DFT results

| compound | case | method | remark | adsorption energy relative to that on the clean surface (positive = destabilized) [eV] |
|---|---|---|---|---|
| NH2 adsorbed on Mo(110) precovered with 1.1 PhMe per nm² | periodic surface cell of 1.75 square nanometres | rev-vdW-DF2 | this method missed its lab check on clean surfaces; the clean surface's cell may differ in width | 0.08 |